DFT results

With HSE06, we obtain for cubic magnesium telluride [Fm-3m, #225] a theoretical smallest valence-to-conduction band separation at the same k-point of 3.10 eV and a bandgap calculated with spin–orbit coupling (SOC) of 0.78 eV. Experiment gives MgTe (phase not stated) a band gap of 3.5 eV (approximate value). Experiment gives MgTe (zincblende, F-43m) a band gap of 3.4 eV (direct, low temperature).

Calculations on NaBeAsO4 [I-4] with HSE06 yield a theoretical smallest valence-to-conduction band separation at the same k-point of 6.77 eV.

Calculations on orthorhombic BaCuInS3 [Pmn21, #31] with HSE06 yield a theoretical smallest valence-to-conduction band separation at the same k-point of 1.88 eV and a bandgap calculated with spin–orbit coupling (SOC) of 1.86 eV.

Calculations on tetragonal SiB2S [I-42d, #122] with HSE06 yield a theoretical smallest valence-to-conduction band separation at the same k-point of 1.99 eV.

Calculations on orthorhombic CoAlO3 [Pna21, #33] with HSE06 yield a theoretical smallest valence-to-conduction band separation at the same k-point of 3.94 eV.

Calculations on orthorhombic AgAl2AsS2 [Cmc21, #36] with HSE06 yield a theoretical smallest valence-to-conduction band separation at the same k-point of 2.43 eV.

With HSE06, we obtain for tetragonal RbAlTe2 [I4/mcm, #140] a theoretical smallest valence-to-conduction band separation at the same k-point of 2.72 eV and a bandgap calculated with spin–orbit coupling (SOC) of 2.30 eV.

With HSE06, we obtain for rhombohedral Na2Ba2O3 [R-3m, #166] a theoretical smallest valence-to-conduction band separation at the same k-point of 4.16 eV.

With HSE06, we obtain for monoclinic Tl2Cd7Te10 [C2, #5] a theoretical smallest valence-to-conduction band separation at the same k-point of 0.97 eV.

With HSE06, we obtain for tetragonal Cs2Mg25H52 [I-42m, #121] a theoretical smallest valence-to-conduction band separation at the same k-point of 4.53 eV.

With HSE06, we obtain for rhombohedral CdInAsS [R3m, #160] a theoretical smallest valence-to-conduction band separation at the same k-point of 0.92 eV and a bandgap calculated with spin–orbit coupling (SOC) of 0.79 eV.

Calculations on triclinic SbCNS3F6 [P-1, #2] with HSE06 yield a theoretical smallest valence-to-conduction band separation at the same k-point of 2.30 eV and a bandgap calculated with spin–orbit coupling (SOC) of 1.12 eV.

Calculations on CaMgSnS4 [Pmc21] with HSE06 yield a theoretical smallest valence-to-conduction band separation at the same k-point of 2.27 eV.

Calculations on trigonal BiZnAsO6 [P-31c, #163] with HSE06 yield a theoretical smallest valence-to-conduction band separation at the same k-point of 0.20 eV and a bandgap calculated with spin–orbit coupling (SOC) of 0.22 eV.

Calculations on monoclinic NaAg2Mg2Ga3S8 [P2, #3] with HSE06 yield a theoretical smallest valence-to-conduction band separation at the same k-point of 2.67 eV, a bandgap calculated with spin–orbit coupling (SOC) of 2.56 eV, a calculated density of 3.48 g/cm3 and a decomposition energy ΔEd (compound minus competing phases) of 40 meV atom⁻¹.

Calculations on hexagonal silicon diphosphate [P63/m, #176] with HSE06 yield a theoretical smallest valence-to-conduction band separation at the same k-point of 8.29 eV.